Computed values

fluorinated (-111) surface of monoclinic HfO₂ with 18.3 F atoms per nm², intact adsorbed AlMe2(OiPr), coverage = 0.76/nm2 | r2SCAN on r2SCAN+rVV10 geometries (remark: the surface is metastable, as it has a lower form; a bond of the surface opens) | ΔE_vac relative to the adsorbate-free surface -1.52 eV
α-cristobalite SiO2(101) with 2.4 OSiMe3 and 2.4 OH per nm², intact adsorbed imidazole, coverage 0.61 per nm² | r2SCAN on r2SCAN+rVV10 geometries (remark: one of several forms of this termination) | ΔE_vac relative to the adsorbate-free surface -0.30 eV